Simulation summary

Crystal	Space group	System	Functional	Remark	Result
Y₃Pd₄	#148	-	DFT (r2SCAN)	-	bulk elastic modulus 99 GPa
Ca₃CdTa₄O₁₄	#166	-	DFT (r2SCAN)	-	G 105 GPa; modulus of elasticity in tension 260 GPa
Al₃F₁₁	#14	-	an optimally tuned hybrid	-	computed band gap 11.89 eV
ZnMo₂O₇	#4	-	DFT (r2SCAN)	-	mass density 3.39 g cm⁻³; formation energy with respect to competing phases 52 meV/atom; cohesive energy Ec 5.23 eV per atom
Ta₃₆TlSi₁₇C₁₈	#187	-	DFT (r2SCAN)	-	G 118 GPa; modulus of elasticity in tension 303 GPa
TlCuMg₂₃Cd₇S₃₂	#8	-	r2SCANh	-	magnetization M 0.00 μB per atom
LiCoMnO4	P4122	-	r2SCANh	-	computed direct band gap 2.92 eV; mass density 4.80 g cm⁻³; formation energy with respect to competing phases -40 meV/atom
Co₂Sn₃	#15	-	DFT (r2SCAN)	-	V/N 19.0 Å³ per atom
Ga3Te2Se	Cm	-	rev-vdW-DF2	-	mass density 5.20 g cm⁻³; formation energy with respect to competing phases 10 meV/atom
Ho₂Te₅	#63	-	r2SCAN+rVV10	4f moments left out	magnetization M 0.00 μB per atom
CaTe	#194	(10-10) facet	r2SCAN+rVV10	-	ionization potential (IP) 5.30 eV
Mg₁₃Mn₁₇O₄₈	#2	-	r2SCAN+U	-	mass density 4.20 g cm⁻³; formation energy with respect to competing phases 35 meV/atom